Calculated properties

Calculations on polar orthorhombic HfO₂ (space group Pca2_1) with 3.12% of the cations replaced by Ca and 3.12% by W (stress-free, one quasi-random Hf30CaWO64 cell) with r2SCAN+rVV10 yield a mean Bader charge on Ca atoms of 1.58 e, a mean Bader charge on Hf atoms of 2.73 e, a mean Bader charge on W atoms of 3.14 e and a mean Bader charge on O atoms of -1.35 e.